DFT results

According to r2SCAN+rVV10 with HSE06 band edges, an interstitial H atom (H_{i}) in orthorhombic GeP2 (Pbam, #55) (at the defect's most favorable μ limit) (remark: further charges may be stable) has a formation energy with the Fermi level at midgap of 1.17 eV. According to r2SCAN with HSE06 band edges, an interstitial H atom (H_{i}) in tetragonal Hf2Y2O5Se2 (I4/mmm, #139) (at the defect's most favorable μ limit) has a formation energy with the Fermi level at midgap of 1.41 eV. At the r2SCAN with HSE06 band edges level, a vacancy on the O sublattice (V_{O}) in monoclinic Ga2Si2O7 (P21/c, #14) (4e (0.3, 0.51, 0.15), under optimal growth conditions for forming this defect) (remark: further charges may be stable) shows a formation energy with the Fermi level at midgap of 0.90 eV. According to r2SCAN with HSE06 band edges, an interstitial H atom (H_{i}) in rhombohedral VCu3Te3S (R3m, #160) (at the defect's most favorable μ limit) has a formation energy with the Fermi level at midgap of 1.93 eV. At the r2SCAN with HSE06 band edges level, a Cl-on-O substitution (Cl_{O}) in orthorhombic TaLaO4 (Cmc21, #36) (4a site at x = 0, y = 0.09, z = 0.58, growth conditions giving the lowest defect formation energy) (remark: further charges may be stable; The perfect crystal gains by a distortion that a defect or a carrier set off in another calculation, so it is probably unstable at 0 K, and these numbers are for the undistorted form) shows a formation energy with the Fermi level at midgap of 0.38 eV. According to r2SCAN+rVV10 with HSE06 band edges, N on S's site in InGeS3 (P-31m) (in the growth that favours it most) has a formation energy with the Fermi level at midgap of 2.84 eV. According to r2SCAN+rVV10 with HSE06 band edges, interstitial Sb (Sb_{i}) in stibnite Sb2S3 (at the defect's most favorable μ limit) has a formation energy with the Fermi level at midgap of 1.60 eV. At the r2SCAN with HSE06 band edges level, a Mg-on-Y substitution (Mg_{Y}) in fergusonite NbYO4 (at the defect's most favorable μ limit) shows a formation energy with the Fermi level at midgap of 0.77 eV. At the r2SCAN+rVV10 with HSE06 band edges level, an interstitial H atom (H_{i}) in monoclinic Bi2Se3 (C2/m, #12) (at the defect's most favorable μ limit) shows a formation energy with the Fermi level at midgap of 0.82 eV. According to r2SCAN with HSE06 band edges, an interstitial F atom (F_{i}) in low quartz (SiO2) (at the defect's most favorable μ limit) has a formation energy with the Fermi level at midgap of 1.56 eV. At the r2SCAN+rVV10 with HSE06 band edges level, Zn on Hg's site in Hg3ZnS4 (P-43m) (in the growth that favours it most) shows a formation energy with the Fermi level at midgap of -0.02 eV. According to r2SCAN with HSE06 band edges, a Ru-on-C substitution (Ru_{C}) in 3C-SiC (at the defect's most favorable μ limit) (remark: further charges may be stable) has a formation energy with the Fermi level at midgap of 5.97 eV.